* GaAlAs<sub>2</sub> in the P-4m2 structure with 6.25% substitution of Al by Zn (6.8×10²⁰ cm⁻³), non-SOC calculation, ordered alloy host at its undoped r2SCAN lattice constants, periodic neutral impurity array: HSE06 on r2SCAN geometries (remark: not checked against measurements) number of free holes per dopant 1, calculated band gap of the undoped host 1.825 eV
* crystalline germanium (Fd-3m) with 3.4×10²⁰ cm⁻³ of cadmium impurities occupying 0.781% of the lattice sites, periodically repeated neutral dopants, lattice constants fixed at the undoped r2SCAN values, no SOC, L-point conduction band edge: TASK on r2SCAN geometries (remark: not checked against measurements; one dopant per cell can't show mixed charge states) number of free holes per dopant 2
* InAs (F-43m) with Ca on 6.25% of the In sites (1.1×10²¹ cm⁻³), periodic array of neutral dopants, at the undoped r2SCAN+rVV10 lattice, no spin-orbit coupling: DFT (r2SCAN) (remark: not checked against measurements) number of free holes per dopant 1
* germanium-doped GaSb (F-43m) with a dopant concentration of 2.7×10²⁰ atoms/cm³ (1.56% of the antimony replaced), periodic doping, neutral charge state, lattice vectors held at pristine r2SCAN+rVV10 values, SOC off: LAK on r2SCAN geometries (remark: not checked against measurements) number of free holes per dopant 1
* silicon-doped GaSb (F-43m) with a dopant concentration of 5.5×10²⁰ atoms/cm³ (3.12% of the antimony replaced), periodic doping, neutral charge state, lattice vectors held at pristine r2SCAN+rVV10 values, SOC off: DFT (r2SCAN) (remark: not checked against measurements) number of free holes per dopant 1
* InAlP<sub>2</sub> in the P-4m2 structure with 3.12% substitution of In by Mg (3.4×10²⁰ cm⁻³), non-SOC calculation, ordered alloy host at its undoped r2SCAN lattice constants, periodic neutral impurity array: TASK on r2SCAN geometries (remark: not checked against measurements) number of free holes per dopant 1
* manganese-doped InAs (F-43m) with a dopant concentration of 5.6×10²⁰ atoms/cm³ (3.12% of the indium replaced), periodic doping, neutral charge state, lattice vectors held at pristine r2SCAN+rVV10 values, SOC off: TASK on r2SCAN geometries (remark: not checked against measurements; one dopant per cell can't show mixed charge states) number of free holes per dopant 1
* crystalline germanium (Fd-3m) with 6.8×10²⁰ cm⁻³ of vanadium impurities occupying 1.56% of the lattice sites, periodically repeated neutral dopants, lattice constants fixed at the undoped r2SCAN values, no SOC, L-point conduction band edge: TASK on r2SCAN geometries (remark: not checked against measurements) number of free holes per dopant 1